DFT results

According to optB88-vdW, the (100) facet of Ag3Sb (Pmmn) (9.8 Å thin film) has a work function of 4.65 eV.
At the PBE+D3 level, the (110) surface of SiO2 (I-4) (12.5 Å film) (remark: doubtful: it includes the strain energy of another functional's geometry) shows a surface energy of 1.71 J/m2. As measured, SiO2 (amorphous) has a mean surface energy of 0.259 J/m² (296 K, surface in air, HF solution calorimetry).